Calculated properties

Crystal, Case, Functional, Remark, Result
amorphous indium gallium zinc oxide with an atomic ratio of In:Ga:Zn = 2:1:3, "O atom (bonded to 2 Ga and 2 Zn; 3.06 Å from the defect) at interstitial H (charge -1; as H on metal; nearest metals Ga at 1.6 Å, In at 1.9 Å, Zn at 2.7 Å, Zn at 3.0 Å and Ga at 3.2 Å)", HSE06 on r2SCAN geometries, such values missed their lab check; a learned potential made the glass; usually not the lowest form at this charge, oxygen-17 quadrupolar coupling C_Q -2.73 MHz
B diffusion along the Σ7 (321)[-111] symmetric tilt grain boundary in bcc W, -, RPBE, the same calculation in r2SCAN missed its lab check, "[-111] diffusion activation energy, migration plus any defect formation 0.83 eV; [1-45] diffusion activation energy, migration plus any defect formation 4.13 eV; activation energy in the easiest direction minus the bulk value -0.74 eV; activation energy of the triple product sδD_gb minus that of bulk diffusion (easiest direction) -3.95 eV"
the reaction Al(C2H5)2(dmap)* → Al(C2H5)(dmap)* + C2H5* on Al/Cu-terminated η2-CuAl(001) (axes b < c < a), dmap: 1-dimethylamino-2-propoxide, rev-vdW-DF2, this method puts whole depositions too far uphill, "energy change of the surface reaction, each species adsorbed on its own -0.25 eV"
Si–Ge bond cleavage in SiH2(GeH3)-GeH3 (a cluster model of SiGe) by F⁻ in aqueous solution, "1 M etchant, 2 more waters treated explicitly, associative channel", r2SCAN-D4/SMD//B3LYP-D4, this method missed its lab check; the change with temperature is unreliable; ωB97M-V's barriers for Ge and SiGe are far above those from measured etch rates, log10 of the Eyring rate constant per bond (s⁻¹) at 80 °C and 1 M etchant 2.7
the gas-phase dissociative electron attachment e⁻ + PH(NEt2)2 → P(NEt2)2⁻ + H, -, r2SCAN-D4//ωB97X-D3(BJ), not checked against measurements, minimum energy thermochemically required for the reaction at 0 K 2.53 eV
"SiH2Cl2(ads) → SiHCl2(ads) + H(ads) on Si-terminated tetragonal WSi2(112), CO-precovered at 9.6 nm⁻²", simulation cell of 1.24 nm² in the surface plane, harmonic transition-state theory on r2SCAN+rVV10//rev-vdW-DF2, "the same calculation in rev-vdW-DF2 missed its lab check on clean surfaces' barriers; the layer has a lower arrangement that the search missed; the surface itself rearranges; counts from the reactant's rearranged layer; the top may be too high, as its layer is in a higher form than the reactant's; the search may have missed a lower arrangement of the layer; may include a further rebuilding of the surface; the layer is metastable; only an estimate, as no saddle converged", "log10 of the reactive sticking probability at 300 °C, assuming no blocking by the layer -16.7"
amorphous gallium zinc oxide with an atomic Ga:Zn ratio of 1:5, "O atom (bonded to 1 Ga and 3 Zn; 2.89 Å from the defect) at interstitial H (charge -1; as H on metal; nearest metals Zn at 1.6 Å, Zn at 1.6 Å, Zn at 2.8 Å, Zn at 2.9 Å and Zn at 3.2 Å)", DFT-r2SCAN, such values missed their lab check; a learned potential made the glass; usually not the lowest form at this charge; includes a lasting rearrangement of the glass, oxygen-17 quadrupolar coupling C_Q -2.57 MHz; quadrupolar asymmetry parameter η_Q 0.67
substitutional tantalum on an tungsten site in a-Ni55W45, arithmetic mean over sites, DFT-r2SCAN, not checked against measurements; a learned potential made the glass; only 1 site gave a value; sites were chosen for an easy hop of the host's atom, binding energy to a neighboring W vacancy (positive = attractive) 0.12 eV; activation barrier for a jump into an adjacent vacant W site 0.65 eV